According to B2GP-PLYP-D3(BJ)//ωB97X-D3(BJ), the gas-phase dissociative ionization e⁻ + InMe(O2CH) → InMe⁺ + O2CH + 2 e⁻ (remark: not checked against measurements) has a thermochemical reaction threshold ΔE(0 K) of 10.42 eV.
According to LAK, trigonal Ni₂Ga₃ in P3̄m1, no. 164 (r²SCAN geometry) has a G/A (ballistic) across (0001) of 0.436 ×10¹⁵ S/m², a G/A (ballistic) across (101̄0) of 0.582 ×10¹⁵ S/m², a G/A (ballistic) across (112̄0) of 0.573 ×10¹⁵ S/m² and a G/A (ballistic) across (101̄1) of 0.547 ×10¹⁵ S/m².
At the r2SCAN+rVV10//rev-vdW-DF2 level, CH₃C(O)O* dissociation to CH₂C(O)O* + H* at the (0001) surface of cobalt (remark: the same calculation in rev-vdW-DF2 missed its lab check) shows an E_a from the adsorbed reactant of 1.14 eV.
According to r2SCAN+rVV10, a full inhibitor layer of HCOOH (bound by HCOOH → CHO2* + ½ H2) on clean molybdenum (110) surface (inhibitor coverage 7.2 nm⁻² (molecules), 1.54 nm² cell) (remark: the full layer is bonded otherwise than a lone molecule) has a widest opening diameter with the most weakly bound molecule removed of 2.1 Å, a fraction of the surface shadowed by the molecules' van der Waals spheres of 0.95, a widest opening diameter of 0.6 Å and a mean height of the topmost atoms of the molecules above the surface of 3.8 Å.
According to LAK ΔSCF on r2SCAN geometries, an O atom (neighbours In at 2.11 Å (which has 6 O), In at 2.12 Å (6 O), In at 2.14 Å (5 O), In at 2.32 Å (6 O); 3.54 Å from the defect) at an O vacancy (charge +2; the missing O was bonded to 3 In; nearest metals In at 1.9 Å, In at 2.2 Å, In at 2.6 Å, In at 3.5 Å and In at 3.7 Å) in amorphous In-Ga-Zn oxide (In:Ga:Zn = 10:1:1) (remark: not checked against measurements; a learned potential made the glass; the structure isn't a minimum in HSE06; includes a lasting rearrangement of the glass; without the cell's charged background, about 0.2 eV higher per unit of positive charge) has an O 1s chemical shift in binding energy, referenced to the average of all O sites in the defect-free film of 0.41 eV.
At the DFT (PBEsol) level, Ta_5 cluster adsorbed on a freestanding MoS₂ monolayer with a top-side S vacancy concentration of 1/16 (putative global minimum, unreacted with the surface) (remark: the same calculation in r2SCAN+rVV10 missed its lab check; each separated part has a vacancy of its own; rests on an intact structure that is metastable against reacting with the surface) shows an E_b/n relative to isolated adatoms (positive = attractive) of -0.15 eV, a detachment energy of one atom to an isolated adatom of -0.38 eV and a fragmentation energy into adsorbed clusters of 3 and 2 atoms of 0.89 eV.
At the scalar-relativistic r2SCAN level, the Co–Zn pair (neutral atoms, isolated) (lowest-lying state found, taken as positive with the positive pole at Zn) shows a dipole moment at R = 1.2 Å of -1.76 D, a dipole moment at R = 1.3 Å of -2.08 D, a dipole moment at R = 1.4 Å of -0.06 D, a dipole moment at R = 1.5 Å of -0.06 D, a dipole moment at R = 1.6 Å of -0.07 D and a dipole moment at R = 1.8 Å of -0.03 D.
At the ωB97X-D3(BJ) level, gaseous As(SH)2 (name: bis(sulfanyl)arsenic) shows an As–S distance (center to ligand) of 2.210 Å and a S–As–S interatomic angle of 93 degrees.
According to CCSD(T)//ωB97X-D3(BJ), the gas-phase dissociative ionization e⁻ + Mg(tBu)Cl → Mg(tBu)⁺ + Cl + 2 e⁻ (remark: not checked against measurements) has a thermochemical reaction threshold ΔE(0 K) of 10.99 eV.
According to BEEF-vdW on rescaled rev-vdW-DF2 geometries, substitutional S at the Si site 0.3 Å below the Ni/Si-terminated NiSi(111) surface (unit cell with b < a < c) (remark: the same calculation in rev-vdW-DF2 missed its lab check on pure metals) has an energy to replace one silicon atom with sulfur, using gaseous H₂S minus H₂ as the source and solid silicon as the sink of -0.40 eV and a segregation energy relative to the equivalent site 4.9 Å below the surface (negative if this site is favored) of -1.48 eV.
According to r2SCAN meta-GGA, (111) cleavage with H occupying interstitial sites on the fracture plane in cubic Ge in Fd3̄m, no. 227 (H coverage of the plane 14.31 atoms nm⁻² or 2 per primitive 1×1 cell, no net cell charge, cleavage through a 2.46 Å interlayer gap) (remark: the guests by themselves already part the crystal) has a traction at a rigid opening displacement of 2.2 Å of 0.25 GPa.
At the HSE06 on r2SCAN geometries level, an O atom (bonded to 1 In and 2 Ga; 3.35 Å from the defect) at interstitial H (charge -1; as a hydroxyl; nearest metals Ga at 2.6 Å, In at 2.7 Å, In at 2.8 Å, In at 2.9 Å and Zn at 2.9 Å) in amorphous mixed oxide of indium, gallium and zinc in the atomic proportions 1:4:1 (remark: such values missed their lab check; a learned potential made the glass; metals trap two of the electrons, and in HSE06 such forms are almost never as stable as charge +1; includes a lasting rearrangement of the glass) shows an oxygen-17 quadrupolar coupling C_Q of 5.03 MHz.